Formula, Symmetry, Case, Theory, Surface energy [J/m2]
Rh3Ni2CuAl6, C2/m, "(001) surface plane, thickness t = 18.7 Å", r2SCAN, 1.70